{"formula": "orthorhombic Pd₂InSb", "sg": "No. 31", "xc": "r²SCAN", "mean density of states in a window of roughly ±0.2 eV centred on EF [states/eV per atom]": 0.251}
{"formula": "2H-niobium diselenide", "case": "neutral point defect Va_Se, 24 atoms/cell", "xc": "GGA-PBE", "remark": "doubtful", "mean density of states in a window of roughly ±0.4 eV centred on EF [states/eV per atom]": 0.536}